| Crystal | Symmetry | Functional | Calculated E_gap [eV] | observed |
|---|---|---|---|---|
| tetragonal SnTeY2 | No. 141 | r²SCAN+rVV10 | 0.00 | - |
| triclinic Br2Cl6Tl3W | No. 2 | r²SCAN+U+rVV10 | 0.45 | - |
| monoclinic C9H9Br2CuN2 | No. 12 | HSE06 | 1.22 | - |
| monoclinic In8S3Te12 | No. 15 | HSE06 | 1.64 | - |
| hexagonal MnO8Ti3 | No. 186 | r²SCAN+U | 2.55 | - |
| monoclinic RbCrUO6(OH)·H2O | No. 14 | HSE06 | 3.85 | - |
| rhombohedral B2K2O6Sn | No. 166 | r2SCAN | 3.17 | - |
| monoclinic Cl4LiRbZn | No. 11 | HSE06 | 5.82 | - |
| hexagonal Ag2AlBa | No. 194 | r2SCAN | 0.00 | - |
| monoclinic Ba3Mg2O14Si4Sr | No. 8 | HSE06 | 6.28 | - |
| orthorhombic N3Rb2 | No. 43 | HSE06 | 0.00 | - |
| triclinic Al16Ca5Cr2O48Si2Y7 | No. 1 | HSE06 | 1.64 | - |
| monoclinic BeS2Zn | No. 8 | HSE06 | 4.48 | - |
| tetragonal Ca3Mn2O6 | No. 139 | HSE06 | 2.81 | - |
| cubic EuNaTl2 | No. 225 | r2SCAN | 0.00 | - |
| Sc6PtAl3 | P21/m | r2SCAN | 0.00 | - |
| LaB2O4Cl | P-1 | HSE06 | 6.66 | - |
| Rb3PaU2As6 | C2/m | HSE06 | 1.13 | - |
| orthorhombic HgSe | No. 59 | HSE06 | 0.45 | HgSe (F-43m): band gap = 0.0 eV (zero-gap material) |
| tetragonal C4H12Cl2CuN20 | No. 104 | HSE06 | 3.74 | - |
| monoclinic Br2H6N2Ni | No. 12 | HSE06 | 3.85 | - |
| rhombohedral Cl6PbPu | No. 148 | HSE06 | 2.07 | - |
| trigonal Rh4Ti2Zn3 | No. 164 | r2SCAN | 0.00 | - |
| monoclinic AmAuBr6 | No. 12 | HSE06 | 1.21 | - |